Compound, Space group, Case, Theory, Density of states N(E) averaged over approximately EF ± 0.2 eV [states/eV per atom], Mean Fermi speed [10⁵ m/s], Near-EF spin polarization [%], Largest single-site spin moment (m_max) [μ_B]
rhombohedral HfCrNO, R3m, in the unit cell of HfTiNO, DFT-LDA, 0.449, 2.458, -75.87, 1.060